DFT results

crystal	case	theory	remark	result
cyclo[CH(O)CHCHCHCH]_ad + O_ad → cyclo[CCH(O)CHCHCH]_ad + OH_ad on the (10-15) surface of Ru	-	harmonic transition-state theory on r2SCAN+rVV10//rev-vdW-DF2	the same calculation in rev-vdW-DF2 missed its lab check on barriers	log10 k_fwd (s⁻¹ per site, unit coverages) at 200 °C -1.9; log10 k_fwd (s⁻¹ per site, unit coverages) at 300 °C 0.7; log10 k_fwd (s⁻¹ per site, unit coverages) at 400 °C 2.6; log₁₀(k_−1/s⁻¹), reverse step, per site with θ = 1 for each reacting adsorbate, T = 300 °C 1.8
an isolated pair of neutral Xe and Tl atoms	lowest electronic state found, head-on collision, by centre-of-mass energy	scalar-relativistic LDA	not checked against measurements	apsis of the collision at 300 eV 1.051 Å; apsis of the collision at 1000 eV 0.787 Å; apsis of the collision at 3000 eV 0.577 Å
Be-Si co-doped wurtzite AlN with 8.33% Be and 8.33% Si on the cation sites	stress-free, one quasi-random Al40Be4Si4N48 cell	HSE	-	ε⊥^S (static, E ⊥ c) 8.12; static dielectric constant parallel to c at constant strain, ε∥^S 9.72
slab model of the monoclinic ZrO2 (011) surface (P21/c, free-standing, 8 cation layers)	with 3 × (O added as a peroxide) on each face per 38 Å² cell	r2SCAN on r2SCAN+rVV10 geometries	not checked against measurements	surface energy (mean of both faces, relative to the crystal and free O2 at 0 K) 2.22 J/m2; energy with respect to the bulk monoclinic (P21/c) phase and isolated O2 at 0 K 657.0 meV per cation; oxygen adsorption energy E_ads per adatom in the peroxo configuration, with respect to the clean film and O2 (exothermic if negative) 0.498 eV; absolute vacuum-level difference between the two surfaces 0.01 eV
reaction Ni(dmap)* → Ni(CH3N(CH3)CHCH(CH3)O)* + H* on Si-terminated NiSi2(111)	dmap: 1-dimethylamino-2-propoxide	RPBE//rev-vdW-DF2	the barrier may be too low, as DFT didn't follow the whole path	activation energy (Ea) relative to the adsorbed reactant state 1.77 eV
bare W(110)	dichlorobis(cyclopentadienyl)hafnium adsorbed on a full inhibitor layer of butanethiol (bound by BuSH → C4H9* + S* + ½ H2; 2.7 per nm²), less one molecule per cell,, 1.48 nm² cell, gas at 10 Pa	transition-state theory on rev-vdW-DF2//r2SCAN+rVV10	not checked against measurements; the inhibitors move aside, over an unknown barrier; with estimated vibrations	log10 of the equilibrium fractional coverage by the intact molecule at 250 °C, ignoring reactions -6.1
the reaction SiHF* → SiH* + F* on Ir(211)	-	harmonic transition-state theory on RPBE//rev-vdW-DF2	-	log₁₀ of the forward rate constant kf (s⁻¹) at 200 °C 0.0; log₁₀ of the forward rate constant kf (s⁻¹) at 300 °C 2.2; log₁₀ of the forward rate constant kf (s⁻¹) at 400 °C 3.8; log₁₀(k_−1/s⁻¹), reverse step, per site with θ = 1 for each reacting adsorbate, T = 300 °C 3.2
clean molybdenum (110) surface	reaction [C6H5N]H* + MoO2Br2 → [C6H5N]MoO2Br* + HBr at a full inhibitor layer of aniline (bound by aniline → C6H6N* + ½ H2; 2.6 per nm²), 1.54 nm² cell, gas at 10 Pa	transition-state theory on rev-vdW-DF2//r2SCAN+rVV10	not checked against measurements; with estimated vibrations	log10(net TOF / s⁻¹) at 250 °C, without competing reactions -7.7; log10(net TOF / s⁻¹) at 400 °C, without competing reactions -6.3; log10(net TOF / s⁻¹) at 550 °C, without competing reactions -5.3
chlorinated monoclinic HfO2(-111) (2.3 terminal + 6.9 bridging Cl nm⁻²)	etch step *HfCl2 + HCl(g) → *HfCl2-Cl + H (on 1 O) (HCl splitting its H-Cl bond), at a site where one Hf atom starts bonded to O at 1.98, O at 2.03, O at 2.06, O at 2.17, O at 2.31, Cl at 2.42, Cl at 2.73 Å, 1.31 nm² cell	HSE06-D3(BJ)//r2SCAN+rVV10	not checked against measurements; an adsorbed atom ends beneath the surface; includes the strain of a crowded layer; other bonds change too	reaction energy ΔE for the same dissociation step (most stable product found relative to the isolated reactants, possibly bonded differently than in the equation) 0.77 eV
initially bare Al(111), after adsorbing 1.2 H per nm²	0.83 nm² cell	r2SCAN+rVV10	-	average Bader charge, before surface modification, on surface Al atoms that receive 1 added H 0.01 e; mean net atomic charge (Bader) after modification, surface Al with 1 added H neighbours 0.35 e; avg. Al-Al back bond length, surface before modification, intact bonds, surface Al with 1 added H 2.833 Å; ⟨d(Al–Al)⟩ of the intact back bonds after modification for surface Al bonded to 1 of the added H atoms 2.845 Å
amorphous Si3N4 with 4.3 NH2 and 4.3 NH per nm²	tricarbonyl(1,3-cyclohexadiene)ruthenium adsorbed on a full inhibitor layer of acetylacetone (enol) (bound by Hacac + NH2* → C5H7O2* + NH3; 3.4 per nm²), 1.16 nm² cell, gas at 10 Pa	transition-state theory on r2SCAN+rVV10	not checked against measurements; one patch of a glass that a learned potential made; the slab has a lower form; with estimated vibrations	log10 of the equilibrium fractional coverage by the intact molecule at 250 °C, ignoring reactions -9.0
gaseous TaCl4(OSiMe3)	name: tetrachloro(trimethylsiloxo)tantalum	B2GP-PLYP-D3(BJ)//ωB97X-D3(BJ)	not checked against measurements	ionization energy without geometry relaxation 10.59 eV; AIE (cation is a loosely bound fragment complex) 9.24 eV; EA (vertical) 1.67 eV; EA (adiabatic) 2.01 eV; anion vertical detachment energy 2.36 eV
zeta-Nb2O5	tin substituting for niobium, with the pure elements as reservoirs	r2SCAN with HSE06 band edges	not checked against measurements	formation energy (EF = Eg/2) 5.07 eV; favored charge state for the Fermi level at the gap center -1 e
SiF3I* → SiF3* + I* step on ruthenium/silicon-terminated CsCl-type RuSi(110)	-	r2SCAN+rVV10//rev-vdW-DF2	not checked against measurements	reaction energy relative to isolated adsorbed species, without coadsorbate interactions -1.54 eV
Pca2₁ Hf0.5Zr0.5O2 with 6.25% Al on cation sites, compensated by vacancies on 1.56% of O sites	(001) film at -3% biaxial strain, one quasi-random Hf15Zr15Al2O63 cell, uniform polarization reversal with the polar and spacer layers swapping roles	DFT-LDA	not checked against measurements	activation barrier for ferroelectric switching 49.5 meV per formula unit; energy of the switched state relative to the initial state, with the dopant sites unchanged 38.6 meV per formula unit; half the switched polarization along c 54.1 μC/cm2
Pca2₁ Hf0.5Zr0.5O2 with 3.12% Ca on cation sites, compensated by vacancies on 1.56% of O sites	(111) film at -2% biaxial strain, one quasi-random Zr16Hf15CaO63 cell, single domain, axis 1 the long one and 3 along the polarization as counted from fluorite	r2SCAN+rVV10	-	frozen-ion piezoelectric constant e33 0.60 C/m²; ionic contribution to the piezoelectric coefficient e33 -2.49 C/m²; clamped-ion elastic constant C33 452 GPa